Calculated properties

- Si-on-C substitutional center near the interface of SiO2 with the polar basal planes of 4H-SiC, 3.0 Å into the 4H-SiC from interface 2, the C face, (000-1), of 4H-SiC against SiO2, at a site bonded to 4 Si: TASK (remark: one site in one model; the same calculation in HSE06 missed its lab check) transition level above valence band of 4H-SiC (+1/0) 0.14 eV, transition level above valence band of 4H-SiC (0/-2) 2.81 eV